Crystal	Case	Theory	Remark	Result
amorphous mixed oxide of indium, gallium and zinc in the atomic proportions 2:3:1	O atom (bonded to 4 In; 3.49 Å from the defect) at interstitial H (charge -1; as H on metal; nearest metals In at 1.8 Å, In at 2.1 Å, Ga at 2.7 Å, Ga at 2.8 Å and In at 3.2 Å)	HSE06 on r²SCAN geometries	such values missed their lab check; a learned potential made the glass; the structure isn't a minimum in HSE06; usually not the lowest form at this charge; includes a lasting rearrangement of the glass; the sign means little, as η is near 1	¹⁷O quadrupolar coupling constant C_Q 1.94 MHz
amorphous Ga-Zn-O with Ga:Zn = 1:5	O atom (bonded to 1 Ga and 3 Zn; 3.73 Å from the defect) at an O vacancy with one H 2.6 Å away (charge -1; as H on metal; the missing O was bonded to 1 Ga and 2 Zn; the metals nearest to the vacant site are Zn at 1.4 Å, Zn at 1.5 Å, Zn at 1.8 Å, Ga at 2.5 Å and Zn at 2.9 Å)	r²SCAN	such values missed their lab check; a learned potential made the glass; it may ionize in a larger cell; metals trap two of the electrons, and in HSE06 such forms are almost never as stable as charge +1	¹⁷O quadrupolar coupling constant C_Q 3.00 MHz; electric-field-gradient (EFG) asymmetry η 0.65
amorphous In-Ga oxide (In:Ga = 3:1)	O atom (bonded to 4 In; 3.34 Å from the defect) at an O vacancy (charge 0; the missing O was bonded to 4 In; nearest metals In at 1.5 Å, In at 2.2 Å, In at 2.2 Å, In at 2.5 Å and In at 3.7 Å)	HSE06 on r²SCAN geometries	such values missed their lab check; a learned potential made the glass	¹⁷O quadrupolar coupling constant C_Q -2.62 MHz
amorphous In-Ga-O with In:Ga = 1:1	O atom (bonded to 3 In; 2.67 Å from the defect) at interstitial H (charge -1; as a hydroxyl; nearest metals Ga at 2.6 Å, In at 2.6 Å, In at 2.6 Å, Ga at 3.1 Å and In at 3.2 Å)	r²SCAN	such values missed their lab check; a learned potential made the glass; it may ionize in a larger cell; metals trap two of the electrons, and in HSE06 such forms are almost never as stable as charge +1; includes a lasting rearrangement of the glass	¹⁷O quadrupolar coupling constant C_Q 5.34 MHz; electric-field-gradient (EFG) asymmetry η 0.86